Simulation summary

InGaSb₂(100) [P4̄m2] [zincblende (110)] on a ZnAl₂O₄(110) [Fd3̄m] substrate
functional: r2SCAN+rVV10 with HSE06 band edges
valence offset (film less substrate): 3.48 eV
conduction offset (film less substrate): -2.45 eV